Computed values

rev-vdW-DF2//r2SCAN+rVV10 run on pristine Ru(0001) surface, reaction AlMe3 → AlMe2* + Me* (dissociative adsorption), 1.01 nm² surface cell (remark: not checked against measurements) finished: adsorption energy before reaction (negative if bound) = -1.81 eV, reaction energy (from the separated reactants to the product) = -2.21 eV
transition-state theory on rev-vdW-DF2//r2SCAN+rVV10 run on a-Si3N4 with an areal density of 4.3 per nm² for NH2 and 4.3 per nm² for NH, reaction N-H* + MoCl5 → N-MoCl4* + HCl at a full inhibitor layer of pinacolborane (bound by HBpin + H* → BC6H12O2* + H2; 1.7 per nm²), less one molecule per cell,, supercell area 1.16 nm², p_gas = 10 Pa (remark: not checked against measurements; its edge-sharing tetrahedra may be unusually reactive; one patch of a glass that a learned potential made; the slab has a lower form; with estimated vibrations) finished: log10 of the net rate per site in s⁻¹, ignoring competing reactions (250 °C) = 4.1, log10 of the net rate per site in s⁻¹, ignoring competing reactions (400 °C) = 3.3, log10 of the net rate per site in s⁻¹, ignoring competing reactions (550 °C) = 2.3